DFT results

crystal & symmetry & functional & result \\
\hline
K₃NaO₈Ru₂ & C2/c, No. 15 & r²SCAN & electron density of states mass 16 m_e; effective density of conduction states at 300 K 1.6e+21 per cm³; distance to the next conduction band of its spin 0.00 eV; hole mass 15 m_e; hole density of states mass 12 m_e; effective density of valence states at 300 K 1.1e+21 per cm³ \\
RbMnCl3·2H2O & P-1 & r2SCAN+U & electron density of states mass 0.46 m_e; effective density of conduction states at 300 K 7.8e+18 per cm³; distance to the next conduction band of its spin 0.11 eV; hole mass 37 m_e; hole density of states mass 13 m_e; effective density of valence states at 300 K 1.2e+21 per cm³ \\
BaCuDyTe₃ & Cmcm, No. 63 & r2SCAN+rVV10 & electron density of states mass 0.55 m_e; effective density of conduction states at 300 K 1e+19 per cm³; distance to the next conduction band 0.42 eV; hole mass 0.46 m_e; hole density of states mass 0.52 m_e; effective density of valence states at 300 K 9.4e+18 per cm³ \\
CeCoF₈Li₂ & Cmmm, No. 65 & r2SCAN+U & electron density of states mass 40 m_e; effective density of conduction states at 300 K 6.4e+21 per cm³; distance to the next conduction band of its spin 0.15 eV; distance to the conduction bottom of the other spin 0.01 eV; hole density of states mass 17 m_e; effective density of valence states at 300 K 1.8e+21 per cm³ \\
Rb3Ac3PuS8 & R-3m & r2SCAN+rVV10 & electron density of states mass 8.4 m_e; effective density of conduction states at 300 K 6.1e+20 per cm³; distance to the next conduction band of its spin 0.10 eV; distance to the conduction bottom of the other spin 1.14 eV; hole mass 1.6 m_e; hole density of states mass 1.7 m_e \\
MnSe₄SiTl₂ & I4̄2m, No. 121 & r2SCAN+rVV10 & electron density of states mass 0.34 m_e; effective density of conduction states at 300 K 5e+18 per cm³; distance to the next conduction band of its spin 1.66 eV; hole mass 1.7 m_e; hole density of states mass 4.5 m_e; effective density of valence states at 300 K 2.4e+20 per cm³ \\
In₂MnO₈Te & Cmmm, No. 65 & r2SCAN+U & electron density of states mass 5.4 m_e; effective density of conduction states at 300 K 3.1e+20 per cm³; distance to the next conduction band of its spin 0.61 eV; hole mass 3.1 m_e; hole density of states mass 2.8 m_e; effective density of valence states at 300 K 1.2e+20 per cm³ \\
AuBrCsRb & R3m, No. 160 & r2SCAN+rVV10 & electron density of states mass 0.43 m_e; effective density of conduction states at 300 K 7e+18 per cm³; distance to the next conduction band 2.20 eV; hole mass 4.1 m_e; hole density of states mass 11 m_e; effective density of valence states at 300 K 8.7e+20 per cm³ \\